Calculated properties

Q: What does PBE give for the φ-AgIn$_2$ (1 0 1) surface (6.7 Å slab)?
A: The γ$_{surf}$ is 0.47 J/m2.

Q: What does r2SCAN give for the (10-10) surface of W2Ta (P-3m1) (3.9 Å film) (remark: doubtful: it includes the strain energy of another functional's geometry)?
A: The γ$_{surf}$ is 3.46 J/m2.

Task: estimate the PET-MAD-S 1.6 (machine-learned potential) result for the ordered Cd$_{0.5}$Hg$_{0.5}$S (11$\bar{2}$0) surface (R3m) (6.2 Å slab).
Answer: γ$_{surf}$ 0.38 J/m2

Task: estimate the WC result for the (010) surface of beta-ZrSi (Cmcm) (19.9 Å film) (remark: doubtful: it includes the strain energy of another functional's geometry).
Answer: γ$_{surf}$ 2.16 J/m2

Q: What does PBEsol give for the tetragonal AgInS$_2$ (1 1 0) surface (8.2 Å slab)?
A: The γ$_{surf}$ is 0.41 J/m2.

Task: estimate the PET-MAD-S 1.6 (machine-learned potential) result for the NbSi$_3$C$_4$ (11$\bar{2}$0) surface (R3m) (4.7 Å slab).
Answer: γ$_{surf}$ 2.52 J/m2

Q: What does WC give for the YAlO$_3$ (11$\bar{2}$0) surface (R$\bar{3}$c) (10.6 Å slab) (remark: doubtful: it includes the strain energy of another functional's geometry)?
A: The γ$_{surf}$ is 1.58 J/m2.

Task: estimate the MACE-MPA-0 (machine-learned potential) result for the CeRh$_2$P$_2$ (1 0 0) surface (P4/nmm) (8.2 Å slab).
Answer: γ$_{surf}$ 1.05 J/m2

Q: What does LAK give for the (110) surface of Ba2YNbO6 (Fm-3m) (12.0 Å film) (remark: doubtful: it includes the strain energy of another functional's geometry)?
A: The γ$_{surf}$ is 1.44 J/m2.

Q: What does r2SCAN+D3(BJ)-ATM give for the (11-20) surface of Hg2ZnS2Se (P3m1) (6.2 Å film) (remark: doubtful: it includes the strain energy of another functional's geometry)?
A: The γ$_{surf}$ is 0.35 J/m2.

Task: estimate the PBE result for the Pb$_2$ZrTiO$_6$ (0 1 0) surface (Amm2) (12.0 Å slab).
Answer: γ$_{surf}$ 0.62 J/m2

Q: What does PBE+D3 give for the epsilon-Ag$_3$Sn (1 0 0) surface (Pmmn) (7.1 Å slab) (remark: doubtful: it includes the strain energy of another functional's geometry)?
A: The γ$_{surf}$ is 1.08 J/m2.

Q: What does PBEsol+D3(BJ) give for the Zn$_2$C (0 0 1) surface (P4$_2$/mnm) (4.9 Å slab) (remark: doubtful: it includes the strain energy of another functional's geometry)?
A: The γ$_{surf}$ is 2.24 J/m2.

Task: estimate the PBE result for the (110) surface of TiVMnCo (P4mm) (4.1 Å film).
Answer: γ$_{surf}$ 2.28 J/m2

Task: estimate the WC result for the (10-10) surface of RhCo (P63/mmc) (4.5 Å film) (remark: doubtful: it includes the strain energy of another functional's geometry).
Answer: γ$_{surf}$ 2.45 J/m2

Q: What does PBEsol give for the Ti$_2$Mo$_2$CN (1 0 0) surface (I$\bar{4}$m2) (6.3 Å slab)?
A: The γ$_{surf}$ is 2.22 J/m2.

Q: What does LDA give for the Li$_2$GaAlO$_4$ (0 1 0) surface (C2/m) (5.8 Å slab) (remark: doubtful: it includes the strain energy of another functional's geometry)?
A: The γ$_{surf}$ is 2.13 J/m2.

Task: estimate the MACE-MPA-0 (machine-learned potential) result for the ordered Hf$_{0.5}$Ti$_{0.5}$O$_2$ (1 1 0) surface (I4$_1$md) (9.4 Å slab).
Answer: γ$_{surf}$ 0.80 J/m2

Task: estimate the optB88-vdW result for the Mg$_2$Zn$_2$S$_3$Se (11$\bar{2}$0) surface (P3m1) (3.9 Å slab) (remark: doubtful: it includes the strain energy of another functional's geometry).
Answer: γ$_{surf}$ 0.59 J/m2

Task: estimate the PBE result for the Pd$_2$Co$_3$NiO$_6$ (1 0 0) surface (C2/m) (7.1 Å slab).
Answer: γ$_{surf}$ 1.00 J/m2

Q: What does PBEsol give for the AlBN$_2$ (11$\bar{2}$0) surface (P3m1) (8.6 Å slab)?
A: The γ$_{surf}$ is 1.07 J/m2.

Q: What does MACE-MPA-0 (machine-learned potential) give for the (100) surface of TiNiGe2 (Pmn21) (7.7 Å film)?
A: The γ$_{surf}$ is 1.24 J/m2.

Task: estimate the PET-OMat-S (machine-learned potential) result for the PtSTe (11$\bar{2}$0) surface (P3m1) (3.8 Å slab).
Answer: γ$_{surf}$ 0.40 J/m2

Task: estimate the PBE result for the B20 PtAl (1 1 0) surface (10.4 Å slab).
Answer: γ$_{surf}$ 1.70 J/m2